First-principles data

At the r2SCAN meta-GGA level, In₂S₂Te (Cc, No. 9) shows an effective mass of electrons of 0.22 m_e.
At the GAM level, C₄CuGaP₄ (P4̄3m, No. 215) shows an effective mass of electrons of 1.44 m_e.
According to AM05, yttrium fluoroselenide (YSeF) (P4/nmm, No. 129) has an effective mass of electrons of 0.73 m_e.
At the DFT-LDA level, K2O (Pnma) shows an effective mass of electrons of 0.36 m_e.
According to PBEsol+U, N₂OZr₂ (I4/mmm, No. 139) (remark: doubtful) has an effective mass of electrons of 0.32 m_e.
At the HSE12s level, HgMgN₂Sr (I4mm, No. 107) shows an effective mass of electrons of 0.56 m_e.
According to DFT (PBEsol), GaHNaP (P3m1, No. 156) has an effective mass of electrons of 0.30 m_e.
According to AK13, At₂CsKSe₆ (R3, No. 146) has an effective mass of electrons of 0.81 m_e.
At the optB88-vdW level, Ti2Pt2GeSi (R3m) shows an effective mass of electrons of 0.54 m_e.
According to BEEF-vdW, ordered ZrS₀.₅Se₁.₅ (P3̄m1, No. 164) has an effective mass of electrons of 0.52 m_e.
At the r2SCAN meta-GGA level, CdZnHg2SeTe3 (Cm) shows an effective mass of electrons of 0.03 m_e.
According to mBJ, AgHgLiS₄Si (I4̄, No. 82) has an effective mass of electrons of 0.34 m_e.